Simulation summary

Task: estimate the HSE06+D3 result for tetragonal ordered Cd0.5Zn0.5Te (space group P-4m2, #115).
Answer: bulk modulus K at the HSE06 level 50 GPa, HSE06 shear modulus G 18 GPa, E (HSE06) 49 GPa, mean sound speed 1.98 km/s and minimum shear modulus 11.3 GPa